Computed values

- monoclinic H3 K1 O2 in P21/c, No. 14, neutral missing O atom (6-fold site), 24-atom supercell, elemental reference states: HSE06 hybrid DFT ΔEf 3.93 eV
- tetragonal ordered Mg0.25Hg0.5Zn0.25Te in P-4m2, No. 115: HISS theoretical VBM–CBM gap 1.43 eV
- orthorhombic Cu1 Hg1 I1 S1 in Pna21, No. 33, neutral Cu on the S site, 32-atom host supercell: DFT (PBEsol) (remark: doubtful) total magnetization of the cell 0.000 μB, largest local magnetic moment (spin contribution) 0.000 μB
- tetragonal hafnium iron germanide (HfFe4Ge2) in P42/mnm, No. 136, (100) slab, 10.4-Å-thick slab: HSE06 hybrid DFT net magnetic moment μ 1.55 μ_B/atom
- D019 Ti3In, Zr substituting for Ti, 1 out of 18: DFT-LDA DOS near EF (about ±0.4 eV) 1.314 states/eV per atom
- MgHg2ZnS4 in R3m, (11-20) surface, 4.0 Å film: DFT (PBEsol) electron affinity (EA) 3.63 eV
- 2H-niobium disulfide, Se substituting for S, 1 out of 16: HSE06+D3(BJ) (remark: doubtful: it includes the strain energy of another functional's geometry) energy of substitution 0.16 eV
- tetragonal FeCo5Zn2 intermetallic in I4/mmm, No. 139: DFT (PBEsol) bulk modulus K 195 GPa
- K4AuCuP2 in C2/m: HSE06 hybrid DFT theoretical VBM–CBM gap 1.70 eV
- trigonal discandium carbide in P-3m1, No. 164, Ir substituting for Sc, 1 out of 18: r2SCAN meta-GGA energy of substitution 0.62 eV
- TaNb5In2 in I4/mmm: HISS theoretical VBM–CBM gap 0.00 eV
- Ti in P6/mmm, (10-11) surface, 20.5 Å film: r²SCAN+rVV10 specific surface energy 2.42 J/m^2 [experimental value: Ti (P63/mmc): mean surface energy 1.7 J/m²]